HSEsol predicts that GeSi$_{3}$ (space group P3m1) has a computed widest DOS gap near the Fermi level E$_{F}$ of 0.812 eV and a computed energy gap between occupied and unoccupied states of 0.812 eV. MS2 predicts that S incorporated on the N sublattice (S$_\text{N}$) (next to 3 Ge) in Ge$_{3}$Si$_{3}$N$_{8}$ (space group P$\bar{6}$) (1 of 16 replaced) has a computed widest DOS gap near the Fermi level E$_{F}$ of 2.417 eV and a computed energy gap between occupied and unoccupied states of 0.000 eV.